Calculated properties

compound  symmetry  case  theory  remark  workfunction [eV]
MnPt3Cu  Cmcm  (110) surface, 7.6 Å film  DFT (PBEsol)  not the ground state  5.09
tetragonal ruthenium boride (RuB)  I41md  (100) surface plane, thickness t = 8.5 Å  DFT (PBEsol)  -  4.75
Nb4W5Mo  P4/mmm  (101) surface, 12.5 Å film  DFT (r2SCAN)  -  3.62
hexagonal molybdenum gallium boride (Mo2GaB)  P63/mmc  (11-20) surface plane, thickness t = 7.7 Å  DFT (LDA)  -  4.20